First-principles data

crystal; space group; system; theory; remark; result
amorphous In-Zn-O with In:Zn = 1:3; -; "Zn atom (bonded to 4 O; 2.71 Å from the defect) at an O vacancy holding two H (charge +2; as one H on metal and a hydroxyl; the missing O was bonded to 4 Zn; nearest metals Zn at 1.9 Å, Zn at 1.9 Å, Zn at 2.1 Å, Zn at 3.2 Å and Zn at 3.4 Å)"; r2SCAN; "not checked against measurements; a learned potential made the glass; without the cell's charged background, about 0.2 eV higher per unit of positive charge; with the core hole its sign may differ"; "initial-state contribution to the Zn 1s binding energy shift from the average over Zn atoms in the defect-free film 0.07 eV; defect-induced initial-state shift in the Zn 1s binding energy of the same atom -0.04 eV"
monolayer PbTe in the SnS structure; -; energy-minimized from a polar starting model; r2SCAN; "not checked against measurements; it has no polar well"; "unit-cell length along the armchair direction 4.631 Å; in-plane lattice constant along zigzag 4.632 Å; out-of-plane distance Δz between the two surface atomic planes 3.26 Å; off-center displacement of the metal ions along the armchair axis 0.002 Å"
WO2Cl2* → WO2Cl* + Cl* on H-precovered, Si-terminated tetragonal WSi2(112) (7.2 H/nm²); -; cell cross-section 1.24 nm^2; rev-vdW-DF2; "the saddle has no imaginary mode on a rigid slab; the layer rearranges into a higher form than its reference, and a lower one may exist"; "tungsten-chlorine distance in the activated complex (bond being broken) 3.46 Å; net Bader charge of the adsorbate at the transition state -1.50 e; ΔE_ZPE‡ for the forward reaction -0.01 eV"
product complex of the gas-phase ligand exchange Rh(acac)(cod) + BCl3 → Rh(cod)Cl + BCl2OC(CH3)(CHC(CH3)(O)); -; "singlet; acac: acetylacetonate, cod: 1,5-cyclooctadiene"; r2SCAN-D4//ωB97X-D3(BJ); not checked against measurements; ΔH(298 K) relative to separated reactants -135.4 kJ/mol
atomic N adsorbed on Al/Cu-terminated θ-CuAl2(101); -; -; rev-vdW-DF2; the surface itself rearranges; nearest surface Al distance from adsorbate N 1.90 Å
bare monoclinic ZrO2(001); -; "etch step (*Cl)3(*O)(*OH)ZrCl → the surface without it + ZrCl4(g) (ZrCl4 leaving; once the site has reacted with 4 HCl), 1.07 nm² cell"; rev-vdW-DF2//r2SCAN+rVV10; "not checked against measurements; the products lie above the transition state; the saddle covers only part of the step; the surface is metastable, as it has a lower form"; "ΔE‡ 1.76 eV; max(E_later − E_earlier) over all pairs of states on the reaction pathway, desorption included 2.24 eV"
MoO2Br2(a) → MoOBr2(a) + O(a) on the Mo(110) surface with a preadsorbed silicon density of 10.7 atoms/nm²; -; cell cross-section 1.12 nm^2; RPBE//rev-vdW-DF2; -; energy of the activated complex relative to the reactant in the gas phase 0.41 eV
copper (Cu); Fm-3m; cleavage fracture on a (100) plane decorated with Te_Cu substitutional defects, 3.92 Te atoms/nm² (1 per 4 primitive surface cells), charge-neutral supercell, cleaved between atomic layers 1.79 Å apart; r2SCAN+rVV10 on r2SCAN geometries; not checked against measurements; "change in rigid work of separation per Te atom relative to the pure crystal -1.86 eV; ideal cleavage strength (rigid separation, estimated at the opening where the r2SCAN stress peaks) 17.4 GPa; peak traction change Δσ_max/σ_max,0 relative to the pure crystal (estimated at the r²SCAN peak opening) -30.9 %"
oxygen vacancy close to the interface between amorphous SiO2 and (010) β-Ga2O3; -; 3.1 Å from interface 1 in a-SiO2, coordinated by 2 Si; HISS; "one site in one model; a nearby site is lower; a lower state of another sort isn't counted; the same calculation in HSE06 missed its lab check"; (+2/0) charge transition level above the VBM of β-Ga2O3 2.75 eV
HfO2; Pca21; F on O's site next to Mg on Hf's site, in its lowest form at each charge; DD-r2SCAN; not checked against measurements; "lowest eigenvalue of the elastic dipole tensor in charge state -1, with the Fermi level at the VBM (positive for lattice expansion) -1.6 eV; intermediate principal double-force moment of the defect (elastic dipole, positive = expansive), charge -1, Fermi level at the top of the valence band 1.4 eV; largest eigenvalue of the defect force-dipole tensor at charge -1, with the Fermi level at the valence band edge (positive when the defect expands the lattice) 3.5 eV"
Si3H8* + I* → SiH3SiH2SiH2* + HI* on ScSi(010) (axes c < a < b) with mixed Sc/Si termination; -; -; harmonic transition-state theory on rev-vdW-DF2; "this method missed its lab check on barriers; the path's real top is probably higher; only an estimate, as no saddle converged"; "log10 of the forward reaction rate per site in s⁻¹ at unit coverages and 200 °C -13.4; log10 of the forward reaction rate per site in s⁻¹ at unit coverages and 300 °C -8.6; log10 of the forward reaction rate per site in s⁻¹ at unit coverages and 400 °C -5.3"
(0001) GaN capped with Al2SiO5; -; "N atom (bonded to 1 Si at 1.89 Å and 3 Ga at 1.97 to 1.98 Å; bonded to the added Si; 1.6 Å into the GaN from the interface at the Ga face (0001) of GaN) at a Ga dangling bond (backed by three N) with Si in place of the Ga (charge 0; 0.7 Å into the GaN from the interface at the Ga face (0001) of GaN) in a stack"; r2SCAN ΔSCF on HSE06 geometries; "atoms' shifts narrowly missed their lab check; one small model of the interface"; defect-induced shift in the N 1s binding energy of the same atom 0.16 eV
oxygen in-diffusion at Ru(10-10); -; 1.4 O/nm², most stable site at depth ≤ 2.15 Å → most stable site at 2.15–4.3 Å depth; rev-vdW-DF2; "not checked against measurements; not the effective barrier, as the route passes a lower minimum that would trap the atom"; transition-state energy relative to the initial state, excluding zero-point energy 1.82 eV
the aqueous cleavage of the Si-O bond of Si(OH)3-OSi(OH)2F (a cluster model of SiO2) by F⁻; -; 3 further explicit waters, etchant at 1 mol/L, associative path; PBE0-D3(BJ)/SMD//B3LYP-D4; this method missed its lab check; "Gibbs free energy of the reactant complex relative to the separated reactants at 25 °C -14.0 kJ/mol; G(TS1) − G(separated reactants) for Si–F formation at 25 °C 30.1 kJ/mol; relative Gibbs energy of the intermediate adduct (25 °C, separated reactants taken as zero) 6.9 kJ/mol; Gibbs energy at 25 °C of the second transition state, where the silicon–oxygen bond breaks, referenced to infinitely separated reactants 41.4 kJ/mol; Gibbs free energy of the product complex relative to the separated reactants at 25 °C 12.2 kJ/mol"
F at the Σ9 (114)[1-10] symmetric tilt grain boundary in bcc W; -; interstitial, 1.17 solute atoms per nm²; r2SCAN + Landauer transport; "this method missed its lab check on pure metals' clean boundaries; may not be converged"; "increase in resistance-area product over the clean boundary 0.12 fΩ m²; RA product 1.44 fΩ m²; mean reflection coefficient for electrons 55.7 %; Landauer conductance per unit area 0.3855 ×10¹⁵ S/m²"
bare RuAl(110); -; ordered monolayer of the thiol C12H26S (R-SH → RS* + ½ H2, R = dodecyl), 3.99 molecules per nm², 1 per cell; optB88-vdW on rev-vdW-DF2 geometries; "not checked against measurements; r2SCAN+rVV10's magnetism here may be an artefact"; energy of reaction per attached molecule starting from the unfunctionalised substrate and the gas (negative if downhill) -3.45 eV